Simulation summary

At the DFT (r2SCAN) level, Na2SiO3 (Cmc21) shows a modulus of elasticity in shear of 38 GPa and an E of 95 GPa.